Calculated properties

DFT (r2SCAN) predicts that CsRbCuF$_{4}$ (Cmcm, no. 63) has a d$_{NN}$(Cu–F) of 1.88 angstrom, a d$_{NN}$(Rb–F) of 2.84 angstrom and a d$_{NN}$(Cs–F) of 2.97 angstrom.
DFT (r2SCAN) gives Y2WIr3 (P63/mmc) an unscreened plasma frequency of 3.88 eV, a root mean square (RMS) electron velocity on the Fermi surface of 3.69 ×10⁵ m/s, a ρ$_{0λ}$ product of 13.1 ×10⁻¹⁶ Ω m², a plasma frequency along the direction where it is lowest of 3.05 eV, a maximum plasma frequency of 5.14 eV and a figure of merit ρλ along the optimal transport axis of 7.81 ×10⁻¹⁶ Ω m².
r2SCAN+rVV10 predicts that Ac$_{5}$Np$_{2}$S$_{12}$ (C2/m, no. 12) has an absolute value of the spin moment μ$_{S}$ at the Np site (SOC included) of 2.42 μB.
DFT (r2SCAN) gives Sc2PdAl (P4/mmm) an optical reflectivity R at 450 nm of 42 %, an optical reflectivity R at 550 nm of 49 %, an optical reflectivity R at 633 nm of 50 % and an optical reflectivity R at 650 nm of 51 %.
r2SCAN+rVV10 gives Rb$_{4}$HgBr$_{6}$ (R$\bar{3}$c, no. 167) an atomic volume of 36 A^3/atom.
DFT (r2SCAN) gives CaAl$_{12}$ (I4/mmm, no. 139) (remark: metallic, and in good metals electrons carry most of the heat) a Pugh's ratio B/G of 2.42, a longitudinal sound velocity of 6.77 km/s, a transverse sound velocity of 3.49 km/s, a Debye velocity of 3.91 km/s, a characteristic Debye temperature Θ of 447 K and a κ$_{ph}$,min of 1.1 W/mK.
DFT (r2SCAN) gives YNi$_{2}$Al$_{5}$ (Immm, no. 71) an atomic volume of 16 A^3/atom.
r2SCAN+rVV10 predicts that K$_{2}$ScHBr$_{6}$ (P$\bar{1}$, no. 2) has an energy spacing of the two uppermost valence bands of 0.00 eV.
r2SCAN+SOC predicts that Ba6SbAs2P (P21/c) has a r²SCAN bandgap including SOC of 1.09 eV.
DFT (r2SCAN) predicts that Pd$_{6}$SnTe (P4/mmm, no. 123) has a volume-normalised absorption cross-section of a small spherical particle in water over 400–700 nm of 15 μm²/μm³ and a volume-normalised absorption cross-section of a small spherical particle in water over 700–1350 nm of 3.8 μm²/μm³.
DFT (r2SCAN) predicts that ZnGa$_{2}$Al$_{2}$ (Ibam, no. 72) has a zinc 3d occupation number per atom of 10, a mean energy of the filled zinc 3d states measured from the Fermi level of -7.86 eV, a gallium 4s occupation number per atom of 1.2, a mean energy of the filled gallium 4s states measured from the Fermi level of -6.04 eV, a gallium 4p occupation number per atom of 2.2 and a mean energy of the filled gallium 4p states measured from the Fermi level of -3.74 eV.
DFT (r2SCAN) gives PrCrGe3 (P63/mmc) a main component V$_{zz}$ of the EFG tensor at Cr of -1.52 ×10²¹ V/m², a (V$_{xx}$ − V$_{yy}$)/V$_{zz}$ at the Cr site of 0.00, a magnitude of e²qQ/h at the Cr site of 5.52 MHz, a highest zero-field quadrupole resonance frequency of the Cr nuclei of 2.76 MHz, a main component V$_{zz}$ of the EFG tensor at Ge of -2.06 ×10²¹ V/m² and a (V$_{xx}$ − V$_{yy}$)/V$_{zz}$ at the Ge site of 0.05.
DFT (r2SCAN) gives Mg$_{5}$Zr (C2/m, no. 12) a zirconium 4d occupation number per atom of 3.8 and a mean energy of the filled zirconium 4d states measured from the Fermi level of -1.15 eV.
r2SCAN+rVV10 predicts that Tl$_{3}$Mn$_{2}$PuSe$_{6}$ (C2/m, no. 12) has a Tl 6s contribution to N(E$_{F}$) in states per eV per Tl atom of 0.055, a Tl 6p contribution to N(E$_{F}$) in states per eV per Tl atom of 0.052, a Mn 3d contribution to N(E$_{F}$) in states per eV per Mn atom of 0.29, a Pu 6d contribution to N(E$_{F}$) in states per eV per Pu atom of 0.082, a Pu 5f contribution to N(E$_{F}$) in states per eV per Pu atom of 0.90 and a Se 4p contribution to N(E$_{F}$) in states per eV per Se atom of 0.33.
DFT (r2SCAN) predicts that Ag$_{2}$Au$_{3}$Zn$_{3}$ (Immm, no. 71) has a real part of the dielectric constant at a wavelength of 633 nm of -16 and an imaginary relative permittivity (2nk) at 633 nm of 8.2.
DFT (r2SCAN) gives Fe$_{2}$CoPt (P4/mmm, no. 123) a shear modulus of elasticity of 85.0 GPa, a Young's modulus of 224 GPa, a Poisson coefficient of 0.32, a density of 12 g cm⁻³, a bulk modulus under hydrostatic loading of 206 GPa and a universal anisotropy factor A$_{U}$ of 1.6.
DFT (r2SCAN) gives Ca2ZrPt7P3 (I-4m2) a ⟨q$_{Bader}$⟩(Ca) of 1.45 e, a ⟨q$_{Bader}$⟩(Zr) of 1.98 e, a ⟨q$_{Bader}$⟩(Pt) of -0.62 e and a ⟨q$_{Bader}$⟩(P) of -0.17 e.
DFT (r2SCAN) predicts that Ba$_{3}$Pb$_{2}$PaO$_{9}$ (P$\bar{3}$m1, no. 164) has a maximum ρλ over the transport axes of 312 ×10⁻¹⁶ Ω m².
DFT (r2SCAN) predicts that Fe$_{14}$CoRu (Cmmm, no. 65) has a saturation magnetic polarisation J$_{s}$ of 2.47 T and a Fermi-level spin polarization of -53 %.
DFT (r2SCAN) predicts that KBiTeO6 (P312) has an electron DOS mass m$_{de}$ of 0.64 m_e, a conduction band effective density of states N$_{c}$ at 300 K of 1.3e+19 cm⁻³, a CB1–CB2 separation of 2.91 eV, an effective mass of holes of 11 m_e, a DOS effective mass m*$_{DOS}$ (holes) of 15 m_e and an effective density of states in the valence band at 300 K of 1.4e+21 cm⁻³.
DFT (r2SCAN) predicts that HfNb$_{2}$ (I4/mmm, no. 139) (remark: metallic, and in good metals electrons carry most of the heat) has a Pugh's ratio B/G of 5.17, a longitudinal sound velocity of 4.12 km/s, a transverse sound velocity of 1.62 km/s, a Debye velocity of 1.83 km/s, a characteristic Debye temperature Θ of 203 K and a κ$_{ph}$,min of 0.57 W/mK.
DFT (r2SCAN) gives Hg$_{2}$(HF$_{2}$)F$_{4}$ (C2/m, no. 12) a ⟨q$_{Bader}$⟩(Hg) of 1.53 e, a ⟨q$_{Bader}$⟩(H) of 0.74 e and a ⟨q$_{Bader}$⟩(F) of -0.63 e.
r2SCAN+U gives K$_{2}$Co$_{2}$PdO$_{6}$ (C2/m, no. 12) an atomic volume of 12 A^3/atom.
DFT (r2SCAN) gives Sc$_{5}$Co$_{4}$Ni (P4/mmm, no. 123) an unscreened plasma frequency of 4.41 eV, a root mean square (RMS) electron velocity on the Fermi surface of 5.58 ×10⁵ m/s, a ρ$_{0λ}$ product of 15.3 ×10⁻¹⁶ Ω m², a plasma frequency along the direction where it is lowest of 4.32 eV, a maximum plasma frequency of 4.45 eV and a figure of merit ρλ along the optimal transport axis of 14.5 ×10⁻¹⁶ Ω m².
DFT (r2SCAN) gives Ti$_{4}$SnC$_{2}$S (P$\bar{6}$m2, no. 187) a ⟨q$_{Bader}$⟩(Ti) of 1.57 e, a ⟨q$_{Bader}$⟩(Sn) of -0.87 e, a ⟨q$_{Bader}$⟩(C) of -2.06 e and a ⟨q$_{Bader}$⟩(S) of -1.30 e.
r2SCAN+rVV10 gives K$_{2}$Bi$_{8}$S$_{13}$ (C2/m, no. 12) a d$_{NN}$(Bi–S) of 2.59 angstrom and a d$_{NN}$(K–S) of 3.19 angstrom.
DFT (r2SCAN) gives recoil-free γ-ray resonance absorption by iridium-193 in Mg$_{2}$Ir$_{5}$GeB$_{2}$ (P4/mbm, no. 127) a site-averaged isomer shift δ$_{IS}$ (rel. to Ir metal) of -0.59 mm/s.
r2SCAN shifted to the HSE06 gap gives SrAl$_{2}$Ge$_{2}$O$_{8}$ (C2/c, no. 15) a RI at 589 nm (vibration direction 36° from a) of 1.61, an index of refraction along b at a wavelength of 589 nm of 1.62 and a n(589 nm) at 26° from c of 1.63.
DFT (r2SCAN) gives RuSbS (P2$_{1}$/c, no. 14) an energy spacing of the two uppermost valence bands of 0.00 eV.
DFT (r2SCAN) gives KPbPO4 (Pnma) a formation energy from the elements of -2.2 eV/atom.
DFT (r2SCAN) predicts that BaRh$_{2}$GaAs (I4mm, no. 107) has an absorptive part of the interband relative permittivity at 3 eV of 12 and an absorptive part of the interband relative permittivity at 5 eV of 5.0.
r2SCAN+U predicts that Bi$_{2}$NiAlO$_{6}$ (R3, no. 146) has a second-order elastic constant C$_{15}$ of -3.5 GPa.